Computed values

At the PBE0-D3(BJ)//ωB97X-D3(BJ) level, gaseous Re(NH2NH)Cl4 (remark: the singlet is spin-contaminated, so the true gap may be twice this; strong spin-orbit coupling is left out) shows an energy of the singlet relative to the triplet of 27.3 kJ/mol.